gaseous Cr(CO)4(NMe3)⁻, doublet, anion of: tetracarbonyl(trimethylamine)chromium by ωB97X-D3(BJ) -> highest Hirshfeld spin population on one carbonyl ligand 0.22, Hirshfeld spin population on the trimethylamine ligand 0.07